DFT results

Formula; Symmetry; Case; Theory; Remark; WF [eV]
Fe2Co2Pd; -; (101) slab, ~11 Å thick, indexed on the ordered crystal's axes, outermost Co replaced by Pt; r²SCAN; doubtful: the cells may differ in a second way, such as a distortion that only some of them made, so their differences needn't come from the stated change; 4.74
monoclinic Ru2Co3(1 0 0) surface; No. 12; thickness t = 10.9 Å; GGA-PBEsol; doubtful; 4.80
In2Te; P-3m1; (0001) surface, 16.6 Å film; LDA; -; 4.16
tetragonal Y2Sb(1 0 0) surface; No. 139; thickness t = 8.7 Å; r²SCAN; -; 3.21
orthorhombic La3Ga3Ge(0 1 0) surface; No. 44; thickness t = 8.8 Å; r²SCAN; -; 3.44
monoclinic Pt7Ag5(1 0 0) surface; No. 10; thickness t = 11.9 Å; r2SCAN+SOC; -; 5.17
ScTa2Ru; Immm; (010) surface, 6.7 Å film; HSE06; -; 4.51
tetragonal AgAl3(1 1 0) surface; No. 129; thickness t = 4.1 Å; optB86b-vdW; -; 4.58
TiW2Mn; F-43m; (110) surface, 4.3 Å film; r²SCAN; -; 4.45
hexagonal MgFe6Ge6(10-11) surface; No. 191; thickness t = 7.5 Å; r²SCAN; doubtful; 4.45
monoclinic Au2SbF8; No. 12; free-standing 2D crystal, layer count 1; rev-vdW-DF2; -; 8.20
YZn2Ga; -; (10-10) slab, ~7 Å thick, indexed on the ordered crystal's axes, outermost Y replaced by La; r²SCAN; -; 2.77
Mg5VO6; C2/m; (010) surface, 4.5 Å film; r²SCAN; doubtful; 2.97
Co2GaGe2; P-3m1; (0001) surface, 14.1 Å film; r2SCAN+rVV10; -; 4.88
orthorhombic V5Ni(0 1 0) surface; No. 65; thickness t = 18.1 Å; v2-sregTM; -; 4.85
monoclinic Ta4CN(0 1 0) surface; No. 12; thickness t = 4.6 Å; HISS; -; 3.60